Calculated properties

DFT-PBEsol run on Cs2AuAs [Cmcm], -0.75% biaxial strain in the (001) plane finished: elastic strain energy = 0.466 meV/atom, ⟨σ∥⟩ (tension positive) = -0.288 GPa
rVV10 run on CuSiO3 [Pmma, orthorhombic], (001) plane strained biaxially by +1% (remark: not the ground state) finished: magnetization M = 0.2 Bohr magnetons per atom